formula	case	theory	remark	result
O vacancy with 2 neighboring O replaced by 2 N, near the a-Al$_{2}$O$_{3}$/a-InGa$_{3}$Zn$_{2}$O$_{8}$ interface	0.3 Å from interface 1 on the amorphous InGa$_{3}$Zn$_{2}$O$_{8}$ side	TASK	one site in one model; the same calculation in HSE06 missed its lab check	0/-2 CTL referenced to the VBM of amorphous InGa$_{3}$Zn$_{2}$O$_{8}$ 2.63 eV
interstitial H near the interface of amorphous HfO2 on amorphous InGa3Zn2O8	0.9 Å into the amorphous InGa3Zn2O8 from interface 1, bonded to 1 O at charge +1, bonded to 1 O at charge -1	TASK	one site in one model; one charge is only metastable; includes a wider rearrangement of the stack; the H stays a proton, with its electrons on the stack's own atoms; the same calculation in HSE06 missed its lab check	+1/0 CTL referenced to the VBM of amorphous InGa$_{3}$Zn$_{2}$O$_{8}$ 4.38 eV